Calculated properties

Q: What does r²SCAN give for YRuP (No. 189)?
A: The mean atomic volume is 17 Å^3/atom.

Q: What does r²SCAN give for Pd6Ge2P (No. 189)?
A: The NN Pd–P separation is 2.44 Å and the NN Pd–Ge separation is 2.50 Å.

Q: What does r²SCAN give for BaCaAu2Zn2 (No. 164)?
A: The mean Bader effective charge QB of Ba is 1.29 e, the mean Bader effective charge QB of Ca is 1.40 e, the mean Bader effective charge QB of Au is -1.28 e and the mean Bader effective charge QB of Zn is -0.06 e.

Q: What does r²SCAN give for V12CrGe3 (No. 47)?
A: The mean atomic volume is 13 Å^3/atom.